{"formula": "scission of the Si–N bond of SiF₂–NH in the SiNx ring cluster SiF₂NH(SiH₂NH) by HF accompanied by H₃O⁺ in aqueous solution", "case": "3 additional explicit water molecules, 1 M preassociated etchant, alternative associative pathway, not the lowest path found", "xc": "ωB97M-V/SMD//B3LYP-D4", "remark": "this method missed its lab check; a structure keeps a stray imaginary mode; ωB97M-V's Si-N barriers are far below those from measured etch rates", "ΔG‡ at 25 °C (maximum rise in G from the reactants or any prior minimum) [kJ/mol]": 29.5}
{"formula": "F⁻ attack on a VO(OH)₂-OVO(OH)₂ cluster representing V₂O₅ with V–O bond rupture in aqueous medium", "case": "3 additional explicit water molecules, 1 M etchant, alternative to the lowest pathway found, incoming group binds to the metal first", "xc": "PBE0-D3(BJ)/SMD//B3LYP-D4", "remark": "this method missed its lab check; a structure keeps a stray imaginary mode; the metal has fewer neighbors than in many solids, so may react far more easily than its film; the metal may hold too few waters; ωB97M-V's barriers on metals are below measured ones; forms with a further bridge, which can be much lower, were left out", "ΔG‡ at 25 °C (maximum rise in G from the reactants or any prior minimum) [kJ/mol]": 56.0}
{"formula": "aqueous cleavage of the Ge-Ge bond of GeH(GeH₃)₂-GeH₃ (a cluster model of germanium) by acid hydrolysis with H₃O⁺", "case": "3 extra explicit H2O, [etchant] = 1 M, direct, adduct-free alternative to the lowest pathway found", "xc": "ωB97M-V/C-PCM//B3LYP-D4", "remark": "this method missed its lab check; ωB97M-V's barriers for Ge and SiGe are far above those from measured etch rates", "ΔG‡ at 25 °C (maximum rise in G from the reactants or any prior minimum) [kJ/mol]": 211.4}
{"formula": "the aqueous cleavage of the Si-O bond of Si(OH)3-OSi(OH)3 (a cluster model of SiO2) by H3PO4 with H3O⁺", "case": "3 further explicit waters, etchant at 1 mol/L, its parts already together, an alternative to the lowest path found, associative path", "xc": "LC-ωPBE-D3(BJ)/SMD//B3LYP-D4", "remark": "this method missed its lab check", "ΔG‡ at 25 °C (maximum rise in G from the reactants or any prior minimum) [kJ/mol]": 77.3}
{"formula": "cleavage of the Ge–Ge bond in GeH₂(GeH₃)-GeH₃ (Ge cluster model) by HF in aqueous solution", "case": "etchant at 1 mol/L, no additional explicit waters, direct adduct-free path", "xc": "ωB97M-V/C-PCM//B3LYP-D4", "remark": "this method missed its lab check; ωB97M-V's barriers for Ge and SiGe are far above those from measured etch rates", "ΔG‡ at 25 °C (maximum rise in G from the reactants or any prior minimum) [kJ/mol]": 213.7, "log10 of the pseudo-first-order Eyring rate constant per bond in s⁻¹ at 25 °C and 1 mol/L etchant": -24.6}
{"formula": "the aqueous cleavage of the Si-C bond of Si(OH)F2-CH3 (a cluster model of a low-k organosilicate) by water (helped by NH3)", "case": "3 further explicit waters, etchant at 1 mol/L, associative path", "xc": "DLPNO-CCSD(T)/CBS//B3LYP-D4 plus ωB97M-V/SMD solvation", "remark": "this method missed its lab check", "ΔG‡ at 25 °C (maximum rise in G from the reactants or any prior minimum) [kJ/mol]": 158.9, "log10 of the pseudo-first-order Eyring rate constant per bond in s⁻¹ at 25 °C and 1 mol/L etchant": -15.0}
{"formula": "the aqueous cleavage of the Si-O bond of Si(OH)3-OH by OH⁻", "case": "no further explicit waters, etchant at 1 mol/L, associative path", "xc": "LC-ωPBE-D3(BJ)/SMD//B3LYP-D4", "remark": "this method missed its lab check; with so few waters the barrier may be far off", "ΔG‡ at 25 °C (maximum rise in G from the reactants or any prior minimum) [kJ/mol]": 59.4, "log10 of the pseudo-first-order Eyring rate constant per bond in s⁻¹ at 25 °C and 1 mol/L etchant": 2.4}
{"formula": "the aqueous oxidation of the Ge-Ge bond of GeH(OH)2-GeH3 (a cluster model of germanium) by H2O2 with HF", "case": "3 further explicit waters, etchant at 1 mol/L, its parts already together, an alternative to the lowest path found, multistep oxidation", "xc": "ωB97M-V/SMD//B3LYP-D4", "remark": "this method missed its lab check; ωB97M-V's barriers for Ge and SiGe are far above those from measured etch rates", "ΔG‡ at 25 °C (maximum rise in G from the reactants or any prior minimum) [kJ/mol]": 127.0}
{"formula": "breaking of the Si-N bond of the SiN_x model cluster Si(OH)F₂-NHSiH₃ by the H₃PO₄/H₃O⁺ pair in water", "case": "reactants plus 3 explicit H2O, preformed etchant complex conc. 1 M, associative mechanism", "xc": "ωB97M-V/C-PCM//B3LYP-D4", "remark": "this method missed its lab check; ωB97M-V's Si-N barriers are far below those from measured etch rates", "ΔG‡ at 25 °C (maximum rise in G from the reactants or any prior minimum) [kJ/mol]": 65.4, "per-bond log10 TST rate (rate in s⁻¹) for 1 M preassociated etchant at T = 25 °C": 1.3}
{"formula": "H₂SO₅-mediated oxidation of the silicon model compound SiH₂(SiH₃)–H at the Si–H bond in aqueous solution", "case": "3 extra explicit H2O, preassociated etchant at 1 mol/L, concerted oxidation", "xc": "PBE0-D3(BJ)/SMD//B3LYP-D4", "remark": "this method missed its lab check; B3LYP-D4 and ωB97M-V disagree, so the saddle may be misplaced", "ΔG‡ at 25 °C (maximum rise in G from the reactants or any prior minimum) [kJ/mol]": 112.0, "per-bond log10 TST rate (rate in s⁻¹) for 1 M preassociated etchant at T = 25 °C": -6.8}
{"formula": "aq. Br₂ oxidation of AlCl₂(H₂O)-AsH₂ (Al-As bond, AlAs cluster model)", "case": "with 3 extra water molecules treated explicitly, 1 mol L⁻¹ etchant, oxidation via a multistep mechanism", "xc": "r2SCAN-D4/SMD//B3LYP-D4", "remark": "this method missed its lab check; rough, as its top isn't a saddle; the metal has fewer neighbors than in many solids, so may react far more easily than its film; the metal may hold too few waters; ωB97M-V's barriers on metals are below measured ones", "ΔG‡ at 25 °C (maximum rise in G from the reactants or any prior minimum) [kJ/mol]": 2.6, "log10 of the pseudo-first-order Eyring rate constant per bond in s⁻¹ at 25 °C and 1 mol/L etchant": 12.3}
{"formula": "the aqueous cleavage of the Ge-H bond of Ge(SiH3)3-H (a cluster model of SiGe) by NH2O⁻", "case": "3 further explicit waters, etchant at 1 mol/L, associative path", "xc": "r2SCAN-D4/SMD//B3LYP-D4", "remark": "this method missed its lab check; ωB97M-V's barriers for Ge and SiGe are far above those from measured etch rates", "ΔG‡ at 25 °C (maximum rise in G from the reactants or any prior minimum) [kJ/mol]": 115.8, "log10 of the pseudo-first-order Eyring rate constant per bond in s⁻¹ at 25 °C and 1 mol/L etchant": -7.5}
{"formula": "F⁻ attack on a Sc(OH)F(H₂O)-OSc(OH)₂(H₂O) cluster representing Sc₂O₃ with Sc–O bond rupture in aqueous medium", "case": "3 additional explicit water molecules, 1 M etchant, alternative to the lowest pathway found, incoming group binds to the metal first", "xc": "r2SCAN-D4/SMD//B3LYP-D4", "remark": "this method missed its lab check; the metal has fewer neighbors than in many solids, so may react far more easily than its film; the metal may hold too few waters; ωB97M-V's barriers on metals are below measured ones; forms with a further bridge, which can be much lower, were left out", "ΔG‡ at 25 °C (maximum rise in G from the reactants or any prior minimum) [kJ/mol]": 34.4}
{"formula": "aqueous-phase scission of the cadmium–tellurium bond in Cd(OH)(H₂O)₂-TeH (a molecular model for CdTe) by H₃PO₄", "case": "3 extra explicit H2O, [etchant] = 1 M, direct, adduct-free alternative to the lowest pathway found", "xc": "r2SCAN-D4/SMD//B3LYP-D4", "remark": "this method missed its lab check; the metal has fewer neighbors than in many solids, so may react far more easily than its film; the metal may hold too few waters; ωB97M-V's barriers on metals are below measured ones", "ΔG‡ at 25 °C (maximum rise in G from the reactants or any prior minimum) [kJ/mol]": 62.8}
{"formula": "oxidative reaction of the HO₂⁻ ion with the Ge–Ge linkage of GeH₂(GeH₃)–GeH₃ (a molecular model of germanium) in aqueous medium", "case": "1 further explicit water, etchant at 1 mol/L, one-step oxidation", "xc": "ωB97M-V/C-PCM//B3LYP-D4", "remark": "this method missed its lab check; with so few waters the barrier may be far off; ωB97M-V's barriers for Ge and SiGe are far above those from measured etch rates", "ΔG‡ at 25 °C (maximum rise in G from the reactants or any prior minimum) [kJ/mol]": 93.8, "log10 of the pseudo-first-order Eyring rate constant per bond in s⁻¹ at 25 °C and 1 mol/L etchant": -3.6}
{"formula": "the aqueous cleavage of the Si-Si bond of SiF2-Si on an edge of a ten-atom cage cut from silicon and capped with H, as on a (100) face (a cluster model of silicon) by OH⁻ with N(CH3)4⁺", "case": "3 further explicit waters, etchant at 1 mol/L, its parts already together, associative path", "xc": "PBE0-D3(BJ)/SMD//B3LYP-D4", "remark": "this method missed its lab check; rough, as its top isn't a saddle", "ΔG‡ at 25 °C (maximum rise in G from the reactants or any prior minimum) [kJ/mol]": 40.8, "per-bond log10 TST rate (rate in s⁻¹) for 1 M preassociated etchant at T = 25 °C": 5.6}
{"formula": "the aqueous oxidation of the Si-Ge bond of Si(OH)3-Ge(GeH3)3 (a cluster model of SiGe) by H2O2", "case": "3 further explicit waters, etchant at 1 mol/L, an alternative to the lowest path found, multistep oxidation", "xc": "PBE0-D3(BJ)/SMD//B3LYP-D4", "remark": "this method missed its lab check; ωB97M-V's barriers for Ge and SiGe are far above those from measured etch rates", "ΔG‡ at 25 °C (maximum rise in G from the reactants or any prior minimum) [kJ/mol]": 87.8}
{"formula": "the aqueous cleavage of the Si-Si bond of SiF2-Si on an edge of a ten-atom cage cut from silicon and capped with H, as on a (100) face (a cluster model of silicon) by acid hydrolysis with H3O⁺", "case": "3 further explicit waters, etchant at 1 mol/L, an alternative to the lowest path found, associative path", "xc": "r2SCAN-D4/SMD//B3LYP-D4", "remark": "this method missed its lab check; rough, as a constrained structure stands in for a saddle; probably too high, as the hydronium must stay beside the bond", "ΔG‡ at 25 °C (maximum rise in G from the reactants or any prior minimum) [kJ/mol]": 135.0}
{"formula": "Si–Ge oxidation by ClO⁻(aq) in SiGe modeled as the SiH₂(OH)-GeH₃ cluster", "case": "microsolvated by 3 additional waters, 1 mol/L etchant, concerted oxidation", "xc": "LC-ωPBE-D3(BJ)/SMD//B3LYP-D4", "remark": "this method missed its lab check; only the oxidant's O transfer was searched, and its Cl transfer may be much faster; ωB97M-V's barriers for Ge and SiGe are far above those from measured etch rates", "ΔG‡ at 25 °C (maximum rise in G from the reactants or any prior minimum) [kJ/mol]": 41.6, "log10 of the pseudo-first-order Eyring rate constant per bond in s⁻¹ at 25 °C and 1 mol/L etchant": 5.5}
{"formula": "scission by aqueous HF₂⁻ of the Ge–N bond in a GeF₃-NH₂ cluster modeling the oxidized surface of germanium nitride", "case": "microsolvated by 3 additional waters, etchant at 1 mol L⁻¹, second alternative to the lowest-energy path found, associative mechanism", "xc": "PBE0-D3(BJ)/SMD//B3LYP-D4", "remark": "this method missed its lab check; rough, as a constrained structure stands in for a saddle", "ΔG‡ at 25 °C (maximum rise in G from the reactants or any prior minimum) [kJ/mol]": 87.4}
{"formula": "NH₃-assisted aqueous reaction Si(OSiH₃)₂(NH₂)-NHSiH₃ + H2O (Si–N cleavage, Si oxynitride cluster model)", "case": "with 3 extra explicit water molecules and 1 M etchant, via an associative route", "xc": "ωB97M-V/SMD//B3LYP-D4", "remark": "this method missed its lab check; probably overstates the barrier, as another protonated group would leave first; ωB97M-V's Si-N barriers are far below those from measured etch rates", "ΔG‡ at 25 °C (maximum rise in G from the reactants or any prior minimum) [kJ/mol]": 50.8, "log10 of the pseudo-first-order Eyring rate constant per bond in s⁻¹ at 25 °C and 1 mol/L etchant": 3.9}
{"formula": "the aqueous cleavage of the Si-N bond of Si(NHSiH3)(OH)2-NHSiH3 (a cluster model of silicon nitride) by F⁻ with NH4⁺", "case": "3 further explicit waters, etchant at 1 mol/L, its parts already together, associative path", "xc": "LC-ωPBE-D3(BJ)/SMD//B3LYP-D4", "remark": "this method missed its lab check; ωB97M-V's Si-N barriers are far below those from measured etch rates", "ΔG‡ at 25 °C (maximum rise in G from the reactants or any prior minimum) [kJ/mol]": 47.0, "per-bond log10 TST rate (rate in s⁻¹) for 1 M preassociated etchant at T = 25 °C": 4.6}
{"formula": "Si-C bond cleavage of SiF₃-CH=CH₂ by OH⁻ (aq), a model cluster for low-k dielectric films, pristine or plasma-treated", "case": "3 additional explicit water molecules, 1 M etchant, associative pathway, not the lowest path found", "xc": "ωB97M-V/SMD//B3LYP-D4", "remark": "this method missed its lab check; rough, as a constrained structure stands in for a saddle", "ΔG‡ at 25 °C (maximum rise in G from the reactants or any prior minimum) [kJ/mol]": 130.0}
{"formula": "NH₃-promoted aqueous hydrolysis of the Si-Si bond of SiHF₂-SiH₃ (Si cluster model)", "case": "3 additional explicit water molecules, 1 M etchant, associative pathway, not the lowest path found", "xc": "DLPNO-CCSD(T)/CBS//B3LYP-D4 plus ωB97M-V/SMD solvation", "remark": "this method missed its lab check", "ΔG‡ at 25 °C (maximum rise in G from the reactants or any prior minimum) [kJ/mol]": 54.4}